1. Si(110), with one H on each top Si atom, etch step (*Si)(*SiH)2SiH + NH3(g) → (*Si)(*SiH)SiH(NH2) + *SiH2 (NH3 breaking the Si-Si chain bond), 1.25 nm² cell: HSE06-D3(BJ)//r²SCAN+rVV10 (remark: r2SCAN+rVV10 missed its lab check on barriers) activation energy Ea with respect to the adsorbed reactant state 1.81 eV, E(TS) − E(separated reactants) 1.65 eV, Ea,rev 1.02 eV, effective activation energy Ea,eff (greatest rise from any state to any later state) 1.81 eV
2. a-SiO2 slab with 4.1 surface OH per nm², reaction O-H* + SiH3Cl → O-SiH3* + HCl, surface cell area 1.45 nm²: HSE06-D3(BJ)//r²SCAN+rVV10 (remark: r2SCAN+rVV10 missed its lab check on barriers; one patch of a glass that a learned potential made; the adsorbed and transition states count from slightly different forms of the surface; the reference surface relaxed to a lower form; the slab has a lower form) reaction barrier from the adsorbed state 1.09 eV
3. fluorinated α-Al2O3(0001), with 15.3 bridging F per nm², etch step *AlF3 + *O + HF(g) + HF(g) → *AlF3-F + *O-H + HF(g) (HF splitting its H-F bond over AlF3 and O, with a second HF as the proton's relay), 1.37 nm² supercell: r²SCAN+rVV10 (remark: not checked against measurements; a lower path may exist; a surface atom is also pulled from its site) energy barrier from the adsorbed state 3.54 eV, energy of the transition state relative to the isolated reactants 2.96 eV, backward barrier from the adsorbed product state 3.06 eV
4. Mo(110)-(2×1)-O (0.5 ML, threefold hollow sites), reaction H2 → H* + H* (with one H going to the surface's O), surface cell area 1.12 nm²: r²SCAN+rVV10 (remark: this method missed its lab check on barriers) reaction barrier from the adsorbed state 0.69 eV, apparent barrier (transition state vs. separated reactants) 0.58 eV
5. amorphous Si3N4 with 4.3×10¹⁴ cm⁻² NH2 and 4.3×10¹⁴ cm⁻² NH, reaction N-H* + SiH3Cl → N-SiH3* + HCl, surface cell area 1.16 nm²: r²SCAN+rVV10 (remark: this method missed its lab check on barriers; its edge-sharing tetrahedra may be unusually reactive; one patch of a glass that a learned potential made; the slab has a lower form) reaction barrier from the adsorbed state 0.68 eV, apparent barrier (transition state vs. separated reactants) -0.18 eV
6. H/GaN(000-1), reaction In(CH3)3(g) + H* → In(CH3)2* + CH4(g) (exchange with a surface group; the molecule's C atom bonds to the surface group's H atom, and the rest of the molecule stays on the surface) at a surface N atom, H on 3 of every 4 surface atoms, 1.05 nm² slab cell: r²SCAN+rVV10 (remark: not checked against measurements) energy barrier measured from the adsorbed state 1.34 eV, apparent activation energy (TS relative to the separated reactants) -0.46 eV, backward barrier from the adsorbed products 1.07 eV
7. bare TiN(100), reaction MoOF4 → MoOF3* + F* at a full inhibitor layer of acetylacetone (enol) (bound by Hacac → C5H7O2* + ½ H2; 3.4 per nm²), less one molecule per cell,, 1.78 nm² cell: rev-vdW-DF2//r²SCAN+rVV10 (remark: not checked against measurements) reaction barrier from the adsorbed state 0.13 eV
8. clean Si0.25Ge0.75(001)-2×1, reaction SiH2Cl2(g) → SiHCl2* + H* (dissociative adsorption) at the two atoms of one dimer (bare Si and bare Si), 2.51 nm² cell: RPBE//r²SCAN+rVV10 (remark: r2SCAN+rVV10 missed its lab check on barriers; one random arrangement of the alloy) energy barrier measured from the adsorbed state 0.09 eV, apparent activation energy (TS relative to the separated reactants) 0.39 eV, Ea,rev 1.96 eV, ΔE‡_overall, largest rise from any state to a subsequent one 0.39 eV
9. α-MoO3 (010), clean surface, ligand transfer O* + TiF4 → O-TiF3* + F*, which hands F to a top Mo atom (originally bonded to 6 O), 1.29 nm² supercell: ωB97M-V//r²SCAN+rVV10 (remark: not checked against measurements; a lower path may exist; the slab may be too thin) energy barrier from the adsorbed state 1.12 eV, energy of the transition state relative to the isolated reactants 0.65 eV, reverse reaction barrier 0.00 eV, max_(i<j) (Ej − Ei) along the reaction path 1.12 eV
10. Si(001)-(2×1), otherwise clean, 1 subsurface C atom under the site, reaction BH2* → BH* + H* (decomposition of an adsorbed fragment; the group's H moves to a surface Si atom that is three or more bonds from its site, and its B atom bonds to a surface Si atom that is two bonds from its site) at the two atoms of one dimer (Si-BH2 and Si-H), 2.36 nm² supercell: rev-vdW-DF2//r²SCAN+rVV10 (remark: r2SCAN+rVV10 missed its lab check on barriers; the surface rearranged as it relaxed) forward activation energy 0.86 eV, Ea,rev 1.01 eV
11. pristine amorphous InGaZnO4, etch step PF3(g) → F (on 1 In and 1 Zn) + PF2 (on 1 O) (PF3 breaking its P-F bond), cell area 1.16 nm²: rev-vdW-DF2//r²SCAN+rVV10 (remark: not checked against measurements; one patch of a glass that a learned potential made) activation energy Ea with respect to the adsorbed reactant state 0.40 eV, E(TS) − E(separated reactants) -0.16 eV, Ea,rev 1.04 eV, effective activation energy Ea,eff (greatest rise from any state to any later state) 0.40 eV
12. Pt(111) with a terrace F density of 0.9 per nm², etch step *Pt + *F → PtF(g) (the Pt is an adatom, and takes F from the terrace), 1.07 nm² supercell: RPBE//r²SCAN+rVV10 (remark: not checked against measurements; another form of the site takes a further ligand with no barrier; its electronic state is in doubt; the saddle may be that of another motion) barrier height 0.35 eV, backward barrier from the adsorbed product state 1.44 eV
13. bare Ge(001)-2×1 surface, reaction SiHCl3(g) → SiHCl2* + Cl* (dissociative adsorption; the two halves go to the two atoms of one dimer) at whichever two nearby dimer atoms give the lowest path (bare Ge and bare Ge), 2.56 nm² supercell: r²SCAN+rVV10 (remark: this method missed its lab check on barriers) energy barrier measured from the adsorbed state 0.37 eV, apparent activation energy (TS relative to the separated reactants) -0.05 eV, Ea,rev 1.58 eV, ΔE‡_overall, largest rise from any state to a subsequent one 0.37 eV
14. hydroxylated tetragonal SrTiO3(001), SrO-ended, with 3.3 OH that bridge two Sr and 3.3 lattice OH per nm², etch step *Sr + *OH + HF(g) + H2O(g) → *Sr-F + H2O(g) + H2O(g) (HF turning OH into H2O, with H2O as the proton's relay, with its F going to Sr), 1.21 nm² cell: r²SCAN+rVV10 (remark: not checked against measurements; a higher saddle may lie on the way; the saddle covers only a later part of the step; the saddle may be that of another motion; the surface is metastable, as it has a lower form) ΔE‡ relative to the initial state 0.04 eV, energy of the transition state relative to the isolated reactants -2.46 eV, overall barrier including desorption (largest rise from any state to a later one) 1.73 eV
15. five-coordinate site of ScF3(100), ligand transfer F* + SiCl2(CH3)2 → Cl* + SiFCl(CH3)2, which hands Cl to a top Sc atom (originally bonded to 5 F), 1.62 nm² supercell: r²SCAN+rVV10 (remark: this method missed its lab check on barriers) energy barrier from the adsorbed state 0.61 eV, energy of the transition state relative to the isolated reactants -0.38 eV, backward barrier from the adsorbed product state 0.74 eV, overall barrier including desorption (largest rise from any state to a later one) 0.68 eV
16. bare Pd(111), etch step CHF3(g) → CHF2 (on 1 Pd) + F (on 3 Pd) (CHF3 breaking its C-F bond), 1.05 nm² cell: r²SCAN+rVV10 (remark: not checked against measurements; r2SCAN+rVV10's magnetism here may be an artefact) energy barrier from the adsorbed state 1.91 eV, energy of the transition state relative to the isolated reactants 1.60 eV, reverse reaction barrier 1.38 eV, max_(i<j) (Ej − Ei) along the reaction path 1.91 eV
17. hydroxylated monoclinic HfO2(-111) surface with 2.3 terminal and 2.3 bridging OH groups per nm², reaction HfCl4 → HfCl3* + Cl*, surface cell area 1.31 nm²: optB88-vdW//r²SCAN+rVV10 (remark: r2SCAN+rVV10 missed its lab check on barriers; a higher saddle may lie on the way; other bonds change too) reaction barrier from the adsorbed state 0.32 eV, apparent barrier (transition state vs. separated reactants) -2.35 eV
18. hydroxylated monoclinic ZrO2(-111), with 4.5 bridging OH per nm², carrying the product of O-H* + Ru(EtCp)2 → O-Ru(EtCp)* + EtCpH, reaction Ru(EtCp)* + H2 → RuH* + EtCpH, surface cell area 1.33 nm²: optB88-vdW//r²SCAN+rVV10 (remark: not checked against measurements; a lower path may exist; the precursor's own reaction is doubtful) reaction barrier from the adsorbed state 1.17 eV, apparent barrier (transition state vs. separated reactants) 1.06 eV
19. (110) surface of MgF2, ligand transfer F* + Hhfac → hfac* + HF, which hands hfac to a top Mg atom (originally bonded to 5 F), 1.58 nm² supercell: r²SCAN+rVV10 (remark: this method missed its lab check on barriers; a lower path may exist; the products lie above the transition state; the saddle covers only part of the step) ΔE‡ relative to the initial state 0.47 eV, energy of the transition state relative to the isolated reactants -0.99 eV
20. AlN(0001), with NH2 on three in four of the top Al atoms and NH3 on the rest, reaction N-H* + RuCp2 → N-Ru(C5H5)* + CpH (RuCp2 = bis(cyclopentadienyl)ruthenium), 1.00 nm² cell: rev-vdW-DF2//r²SCAN+rVV10 (remark: r2SCAN+rVV10 missed its lab check on barriers; the polar slab has an unscreened field) reaction barrier from the adsorbed state 3.55 eV, apparent barrier (transition state vs. separated reactants) 3.09 eV
21. hydrogenated amorphous silicon carbonitride (SiCN:H) with 39% H (modelled as Si36N22C28H54), reaction Si-C + HBr → Si-Br + H-C of one molecule with one Si-C bond, at the bond with the lowest transition state found: r²SCAN on r²SCAN+rVV10 geometries (remark: barely checked against measurements; the glass is a bond-switching model; probably about 0.2 eV too low, to judge by coupled cluster on molecules; the molecule may have easier ways to react) ΔE‡ relative to the molecule's lowest minimum beside the bond 0.34 eV
22. Ru(0001), with a quarter layer of O in hcp hollows (2×2), reaction Ru(dmbd)(CO)3 → Ru(dmbd)(CO)2* + CO* (dissociative adsorption; dmbd = 2,3-dimethylbutadiene), 1.01 nm² cell: RPBE//r²SCAN+rVV10 (remark: r2SCAN+rVV10 missed its lab check on barriers) energy barrier measured from the adsorbed state 0.59 eV, apparent activation energy (TS relative to the separated reactants) 0.32 eV, Ea,rev 0.71 eV
23. clean Si(001)-2×1, strained by −3.0% in its plane, reaction Pb (adatom) + Si (top layer) → Pb (top layer) + Si (adatom) (an adatom's exchange into the top layer), 2.22 nm² cell: rev-vdW-DF2//r²SCAN+rVV10 (remark: not checked against measurements; a structure isn't fully relaxed) forward activation energy 1.37 eV, Ea,rev 0.94 eV
24. a-Ta2O5 slab with 4.7 surface OH per nm², reaction O-H* + MoO2(acac)2 → O-MoO2(acac)* + Hacac (MoO2(acac)2 = bis(acetylacetonato)dioxomolybdenum), surface cell area 1.27 nm²: HSE06-D3(BJ)//r²SCAN+rVV10 (remark: r2SCAN+rVV10 missed its lab check on barriers; a higher saddle may lie on the way; a lower path may exist; one patch of a glass that a learned potential made; the slab has a lower form) reaction barrier from the adsorbed state 0.20 eV, apparent barrier (transition state vs. separated reactants) -1.90 eV
25. bare Cu(111), reaction C5H7O2* + NH3 → Hacac + NH2* at a full inhibitor layer of acetylacetone (enol) (bound by Hacac → C5H7O2* + ½ H2; 2.7 per nm²), 1.48 nm² cell: r²SCAN+rVV10 (remark: this method missed its lab check on layers' densities and losses; includes a rearrangement of the surface; other bonds change too) reaction barrier from the adsorbed state 0.98 eV
26. amorphous Si4O5N2, reaction Si-N + H2O → Si-OH + H-N of one molecule with one Si-N bond, at the bond with the lowest transition state found: r²SCAN on r²SCAN+rVV10 geometries (remark: barely checked against measurements; a learned potential made the glass; probably about 0.2 eV too low, to judge by coupled cluster on molecules; the attacked bond doesn't fully break) ΔE‡ relative to the molecule's lowest minimum beside the bond 0.60 eV
27. bare anatase TiO2(001), etch step CHF3(g) → CF2 (near the surface, with no covalent bond to it) + F (on 1 Ti) + H (on 1 O) (CHF3 breaking its C-F bond), 1.28 nm² cell: r²SCAN+rVV10 (remark: not checked against measurements; a higher saddle may lie on the way; the saddle covers only a later part of the step) energy barrier from the adsorbed state 0.66 eV, energy of the transition state relative to the isolated reactants 0.07 eV, max_(i<j) (Ej − Ei) along the reaction path 0.66 eV
28. clean InP(110), reaction Hf(NMe2)4 → Hf(NMe2)3* + NMe2* (dissociative adsorption), 1.47 nm² supercell: HSE06-D3(BJ)//r²SCAN+rVV10 (remark: r2SCAN+rVV10 missed its lab check on barriers; a lower path may exist; the saddle may be that of another motion) energy barrier measured from the adsorbed state 0.95 eV, apparent activation energy (TS relative to the separated reactants) -1.34 eV, Ea,rev 0.04 eV, ΔE‡_overall, largest rise from any state to a subsequent one 0.95 eV
29. H-covered Si0.75Ge0.25(001), 2×1 reconstructed, reaction H* + H* → H2(g) (recombinative desorption) at the two atoms of one dimer (Si-H and Si-H), 2.41 nm² supercell: ωB97M-V//r²SCAN+rVV10 with a CCSD(T) cluster correction (remark: r2SCAN+rVV10 missed its lab check on barriers; one random arrangement of the alloy) forward activation energy 2.92 eV, backward barrier from the adsorbed products 0.74 eV
30. H/GaN(0001) (adsorbed H outside the reacting site, 1 Al atom in the nearest like top-layer site not bonded to it), reaction NH2* + H* → NH3(g) (recombinative desorption) at two neighbouring top atoms (Ga-NH2 and Ga-H), H on 3 of every 4 surface atoms, 1.05 nm² slab cell: RPBE//r²SCAN+rVV10 (remark: r2SCAN+rVV10 missed its lab check on barriers; the surface rearranged as it relaxed) ΔE‡ (from the start of the path) 1.46 eV, backward barrier from the adsorbed products 0.55 eV, overall energy barrier including desorption (largest rise from any state to a later one) 2.13 eV
31. amorphous RuO2 film on Ru(0001) bearing 3.8 OH/nm² (model of the native oxide on Ru), reaction Ru(tmm)(CO)3 → Ru(CO)3* + tmm* (Ru(tmm)(CO)3 = tricarbonyl(trimethylenemethane)ruthenium), surface cell area 1.57 nm²: RPBE//r²SCAN+rVV10 (remark: r2SCAN+rVV10 missed its lab check on barriers; includes a change of the surface's moments; its electronic state is in doubt; one patch of a glass that a learned potential made; the adsorbed molecule has a nearly broken bond) reaction barrier from the adsorbed state 1.38 eV
32. Cl-covered Si0.5Ge0.5(100) surface (2×1, 1 Cl on each dimer atom), etch step Cl2(g) → Cl (on the site's neighbour Ge and the site's own Ge) + Cl (on the site's own Ge), with the surface's Ge-Ge parted (the first reaction of Cl2 near the Ge-Si back bond of (*Ge)(*Si)GeCl2; once the site has reacted with 1 Cl2), at a site with one Ge that starts bonded to Cl at 2.18, Cl at 2.27, Si at 2.44 and Ge at 2.52 Å, 1.22 nm² cell: HSE06-D3(BJ)//r²SCAN+rVV10 with a ωB97M-V cluster correction (remark: r2SCAN+rVV10 missed its lab check on barriers; another bond may react more easily; includes the strain of a crowded layer; one random arrangement of the alloy) activation energy Ea with respect to the adsorbed reactant state 0.90 eV, E(TS) − E(separated reactants) 0.72 eV, Ea,rev 2.58 eV, effective activation energy Ea,eff (greatest rise from any state to any later state) 0.90 eV